First-principles data

- OH overlayer on Al-terminated D023-ZrAl3(110), slab cell with a surface area of 1.47 nm²: rev-vdW-DF2 (remark: not checked against measurements; the surface itself rearranges; lies above a mixture of thinner and denser layers in rev-vdW-DF2) average formation energy per adsorbate at a coverage of 8.2 nm⁻², relative to gas-phase H2O and H2 -1.48 eV
- atomic H adlayer on Al-terminated Ni2Al3(10-11), slab cell with a surface area of 1.21 nm²: optB88-vdW//rev-vdW-DF2 (remark: not checked against measurements) adsorbate formation energy averaged over the layer, 0.8 nm⁻², with the chemical potential set by H2(g) -0.47 eV, adsorbate formation energy averaged over the layer, 4.1 nm⁻², with the chemical potential set by H2(g) -0.37 eV, adsorbate formation energy averaged over the layer, 10.8 nm⁻², with the chemical potential set by H2(g) -0.22 eV, adsorbate formation energy averaged over the layer, 12.4 nm⁻², with the chemical potential set by H2(g) -0.21 eV
- an adlayer of EtCp on Al/Ru-terminated RuAl(110), 1.77 nm² cell: RPBE//rev-vdW-DF2 (remark: not checked against measurements; a forced packing, past saturation) average formation energy per adsorbate at a coverage of 4.5 nm⁻², relative to gas-phase CH4 and H2 9.02 eV
- θ-CuAl2(101), Al/Cu-terminated, covered by an atomic Cl adlayer, slab cell with a surface area of 1.41 nm²: RPBE//rev-vdW-DF2 (remark: not checked against measurements; the surface itself rearranges) adsorbate formation energy averaged over the layer, 7.1 nm⁻², with the chemical potential set by Cl2(g) -1.87 eV, adsorbate formation energy averaged over the layer, 8.5 nm⁻², with the chemical potential set by Cl2(g) -1.76 eV, adsorbate formation energy averaged over the layer, 9.9 nm⁻², with the chemical potential set by Cl2(g) -1.66 eV
- NH adsorbed on Rh(100), slab cell with a surface area of 1.16 nm²: optB88-vdW//rev-vdW-DF2 (remark: the surface itself rearranges; lies above a mixture of thinner and denser layers in rev-vdW-DF2) average formation energy per adsorbate at a coverage of 10.3 nm⁻², relative to gas-phase NH3 and H2 0.23 eV
- CH3O adsorbed on Ir(100), slab cell with a surface area of 1.19 nm²: RPBE//rev-vdW-DF2 (remark: at best metastable in rev-vdW-DF2; a forced packing, past saturation) adlayer formation energy per adsorbate at 11.8 nm⁻², from CH4(g), H2O(g) and H2(g) 2.80 eV
- an adlayer of CH on Al/Cu-terminated η2-CuAl(001) (axes b < c < a), 1.23 nm² cell: RPBE//rev-vdW-DF2 (remark: not checked against measurements; the surface itself rearranges) average formation energy per adsorbate at a coverage of 5.7 nm⁻², relative to gas-phase CH4 and H2 1.85 eV, average formation energy per adsorbate at a coverage of 8.1 nm⁻², relative to gas-phase CH4 and H2 1.99 eV, average formation energy per adsorbate at a coverage of 9.7 nm⁻², relative to gas-phase CH4 and H2 2.13 eV, average formation energy per adsorbate at a coverage of 11.4 nm⁻², relative to gas-phase CH4 and H2 2.46 eV
- adlayer of dmap on Al-terminated NiAl(100), 1.49 nm² cell, dmap: 1-dimethylamino-2-propoxide: r²SCAN+rVV10//rev-vdW-DF2 (remark: not checked against measurements; a forced packing, past saturation) mean energy of formation per adspecies at a surface density of 5.4 nm⁻², relative to CH4, H2O, NH3 and H2 gases 3.78 eV, mean energy of formation per adspecies at a surface density of 6.0 nm⁻², relative to CH4, H2O, NH3 and H2 gases 4.17 eV